1. Mo2IrNi (P4/mmm): SCAN density of states within about 0.2 eV of the Fermi level 0.595 states/eV per atom, mean Fermi velocity 4.696 10⁵ m/s
2. CaLaAgCu (#216): r2SCAN+D3(BJ) density of states within about 0.2 eV of the Fermi level 0.724 states/eV per atom, mean Fermi velocity 4.467 10⁵ m/s
3. ZrNiSi2 (P4/nmm): LDA density of states within about 0.2 eV of the Fermi level 0.601 states/eV per atom
4. AgZrSe₂ (#164): optB88-vdW density of states within about 0.2 eV of the Fermi level 0.482 states/eV per atom, mean Fermi velocity 4.451 10⁵ m/s, shear modulus (Hill average) 21.95 GPa, Young's modulus (Hill average) 59.77 GPa, elastic constant C11 106.8 GPa, elastic constant C12 52.27 GPa
5. WMoO₄ (#65), ε_[001] = -0.75%, uniaxial: TPSS density of states within about 0.2 eV of the Fermi level 0.282 states/eV per atom
6. Sc₂HfPt₃ (#71): GGA-PBEsol density of states within about 0.2 eV of the Fermi level 0.523 states/eV per atom, shear modulus (Hill average) 50.00 GPa, Young's modulus (Hill average) 135.4 GPa, Poisson's ratio (Hill average) 0.354, longitudinal speed of sound in a polycrystal 4.136 km/s, transverse speed of sound in a polycrystal 1.965 km/s
7. Sc3RuAg2 (P4/mmm): HSE density of states within about 0.2 eV of the Fermi level 0.501 states/eV per atom
8. Rh₅Au (#123), in the Pt₅Au lattice: r2SCAN+rVV10 density of states within about 0.2 eV of the Fermi level 1.522 states/eV per atom
9. Nb₂AlSiGe (#44): optPBE-vdW density of states within about 0.2 eV of the Fermi level 0.489 states/eV per atom
10. L12 PtPd₃: HSE density of states within about 0.2 eV of the Fermi level 1.402 states/eV per atom
11. TiMo (#35): LDA density of states within about 0.2 eV of the Fermi level 1.329 states/eV per atom
12. Hf₂Mn (#139), in the Ta₂Mn lattice: mBEEF density of states within about 0.2 eV of the Fermi level 0.813 states/eV per atom, mean Fermi velocity 3.885 10⁵ m/s
13. Zr₂AgIn (#47): HSE density of states within about 0.2 eV of the Fermi level 0.546 states/eV per atom, mean Fermi velocity 5.504 10⁵ m/s, shear modulus (Hill average) 42.93 GPa, Young's modulus (Hill average) 113.1 GPa, Poisson's ratio (Hill average) 0.317, longitudinal speed of sound in a polycrystal 4.463 km/s
14. La6LuScO2 (Fm-3m), -0.5% biaxial strain in the (001) plane: r2SCAN+D3(BJ) density of states within about 0.2 eV of the Fermi level 0.811 states/eV per atom, energy relative to the unstrained cell 0.455 meV/atom, mean in-plane stress, positive in tension -0.521 GPa
15. V₄WRu (#65), (001) biaxial strain, ε = -1%: HSE density of states within about 0.2 eV of the Fermi level 0.379 states/eV per atom, energy relative to the unstrained cell 3.813 meV/atom, mean in-plane stress, positive in tension -4.568 GPa
16. Ti6PdPt (Pm-3): OFR2 density of states within about 0.2 eV of the Fermi level 1.258 states/eV per atom